Simulation summary

Q: What does DFT (PBE) give for SiSn (P63mc)?
A: The energy relative to the P-3m1 structure is -90.75 meV/atom.

Task: estimate the GFN1-xTB (tight binding) result for BiSe (bismuth monoselenide) (F-43m, #216).
Answer: energy relative to the P-3m1 structure 629.1 meV/atom

Task: estimate the PET-OMAD-S (machine-learned potential) result for SnSi<sub>2</sub> (I4/mmm, #139).
Answer: energy relative to the P-3m1 structure 142.9 meV/atom

Q: What does r2SCAN+rVV10 give for HgZnSe<sub>2</sub> (P-4m2, #115) (remark: doubtful: it includes the strain energy of another functional's geometry)?
A: The energy relative to the P-3m1 structure is -140.7 meV/atom.

Q: What does DFT (PBE) give for Li<sub>2</sub>MnF<sub>6</sub> (lithium hexafluoromanganate(IV)) (P-31c, #163) (remark: doubtful: it includes the strain energy of another functional's geometry)?
A: The energy relative to the P-3m1 structure is -20.11 meV/atom.